Calculated properties

* bare amorphous InGaZnO4, surface Ga atom (bonded to 3 O, and to N of the adsorbate; 1.1 Å below the adsorbate-free surface's top heavy atom) beside intact adsorbed SiH(NMe2)3, coverage 0.86 per nm²: PBEsol ΔSCF on r²SCAN+rVV10 geometries (remark: its lab check passed, but had no case like this; one small patch, and a learned potential made the glass; its calibration, in a metal, may not carry over; at best metastable, as a reacted form is lower; a bond of the surface opens) core-level Ga 2p3/2 binding energy (from the vacuum level of the adsorbate-free surface, calibrated to one measured line) 1123.33 eV
* Si-terminated fluorite CoSi2(111) / CsCl-type RhAl(110) junction, listed from the bottom up, strained by up to 2%, each crystal's close-packed rows turned from the last one's by 9°: r²SCAN (remark: an idealized interface) interlayer spacing (between the lower CoSi2 and the upper RhAl) 2.08 Å, shortest Si-Al distance (between the lower CoSi2 and the upper RhAl) 2.40 Å, shortest Si-Rh distance (between the lower CoSi2 and the upper RhAl) 2.31 Å, shortest Co-Al distance (between the lower CoSi2 and the upper RhAl) 2.64 Å, shortest Co-Rh distance (between the lower CoSi2 and the upper RhAl) 2.74 Å
* monoclinic Hf₀.₂₅Zr₀.₇₅O₂ (P21/c) alloyed with Ce at 6.25% of the metal sites, fully relaxed Zr₂₃Hf₇Ce₂O₆₄ supercell, one special quasi-random structure: r²SCAN+rVV10 (remark: not checked against measurements) mean optical permittivity 4.94
* aqueous [Ta(O2)(OH)3(H2O)2], pentagonal bipyramidal, singlet, ligand bound by 2 O; ligand, in any protonation state: peroxide: B3LYP-D4/C-PCM with 12 explicit outer waters mean bond length from Ta to the ligand's O 1.990 Å, mean bond length from Ta to hydroxide 1.966 Å, mean bond length from Ta to water 2.304 Å, number of hydrogen bonds donated to the outer waters 5, number of hydrogen bonds accepted from the outer waters 5